Compound  Space group  Case  Theory  Remark  Surface energy [J/m2]
Hf2Zn3  Cmcm  (150) surface  DFT (r2SCAN)  -  1.8
(20-23)-oriented ScAuGe surface  P6_3mc  -  DFT (r2SCAN)  -  1.4
(0001)-oriented CaHf4Se8 surface  R-3m  -  DFT (r2SCAN)  -  0.3
samarium digermanate (Sm2Ge2O7)  C2/m  (20-1) face  DFT (r2SCAN)  -  1.0
LiNb2O5  Cmcm  (100) surface  DFT (r2SCAN)  -  0.9
(310)-oriented ordered Sr0.25Ca0.75O surface  Pm-3m  -  DFT (r2SCAN)  -  1.0
(21-34)-oriented NaInS2 surface  R-3m  -  r2SCAN+rVV10  -  0.6
(112)-oriented Sc4MgAg3 surface  Pmmm  -  DFT (r2SCAN)  -  1.2
(321)-oriented V3Zn surface  Pm-3n  -  DFT (PBEsol)  -  2.6
CuScS2  R-3m  (0001) surface  DFT (r2SCAN)  may be polar  1.7
(100)-oriented Ba11Cd8Bi14 surface  C2/m  -  DFT (PBEsol)  -  0.4
(10-10)-oriented InAl2F9 surface  P321  -  DFT (r2SCAN)  -  0.9